Calculated properties

When an N atom (bonded to 2 C and Zr) of intact adsorbed ZrCp(NMe2)3 on hydroxylated monoclinic ZrO2(-111) surface (4.5 bridging OH/nm²) (areal coverage of 0.75 per square nanometer) is calculated with r2SCAN ΔSCF on r2SCAN+rVV10 geometries (remark: its lab check passed, but had no case like this; partly dissociated, with a bond stretched by over 18%; a bond of the surface opens), the binding energy Eb of the nitrogen 1s level with respect to the vacuum level of the surface without adsorbates (calibrated to one measured line) is 401.90 eV.